Q: What does r2SCAN give for HfSr₂O₄ (P4₂/ncm, tetragonal)?
A: The electronic dielectric constant is 3.76, the frequency of the softest optical mode at the Brillouin-zone center is 44 cm-1, the ω_max(Γ) with LO–TO splitting is 822 cm-1 and the mean wavenumber of the polar vibrational modes is 193 cm-1.

Q: What does r²SCAN with the gap of HSE06, with independent particles give for ordered K₂BaYSe₃I₀.₅Br₀.₅ (Pm, monoclinic)?
A: The extinction coefficient κ of the film at a wavelength of 193 nm is 1.17 and the real part of the film's complex refractive index at 193 nm is 2.18.

Task: estimate the r²SCAN+rVV10 result for the PtKRb(1 0 2) surface (Pnma, orthorhombic).
Answer: specific surface energy 0.39 J m⁻²

Task: estimate the HSE06+D3 result for SiAsH (R3m, rhombohedral).
Answer: highest zone-centre vibrational wavenumber from HSE06, excluding the LO shift 2228 cm-1, HSE06 intensity of the strongest IR band as a share of the total IR intensity 74 %, integrated molar absorption coefficient of the strongest IR line at the HSE06 level 1032 km/mol per formula unit, volume-normalized sum of all IR mode intensities calculated with HSE06 25.87 km/mol per Å³ and wavenumber of the most intense infrared band calculated with HSE06 607 cm-1